r2SCAN run on GaAl [#141] finished: number of 4s electrons per gallium atom in filled states = 1.2, centroid of the occupied Ga 4s PDOS (EF = 0) = -5.62 eV, number of 4p electrons per gallium atom in filled states = 2.0, centroid of the occupied Ga 4p PDOS (EF = 0) = -4.50 eV, number of 3p electrons per aluminum atom in filled states = 1.9, centroid of the occupied Al 3p PDOS (EF = 0) = -4.86 eV
r2SCAN shifted to the HSE06 gap run on Sr3ZnAl4O10 [#29] finished: index of refraction along a at a wavelength of 589 nm = 1.70, nb(589 nm) = 1.69, c-axis refractive index at 589 nm = 1.68
r2SCAN run on Sc4WRu5 [#123] finished: unscreened free-carrier plasma energy ħω_p = 4.89 eV, minimum unscreened plasma energy over polarizations = 2.82 eV, lowest plasmon frequency = 11.51 eV, percentage of solar radiation absorbed by an opaque slab = 42 %, VLT (10 nm film) = 24 %, width of the hyperbolic frequency range = 0.00 eV
r2SCAN run on HfCuAs2 [#129] finished: number of 4p electrons per arsenic atom in filled states = 3.7, centroid of the occupied As 4p PDOS (EF = 0) = -4.74 eV